Calculated properties

PbSnI6 (R3), sheet, 1 layer; rev-vdW-DF2; E<sub>f</sub>: -0.7 eV/atom
monoclinic SiTe<sub>6</sub>Ti<sub>2</sub> (No. 12); revPBE (remark: doubtful: it includes the strain energy of another functional's geometry); E<sub>f</sub>: -0.4 eV/atom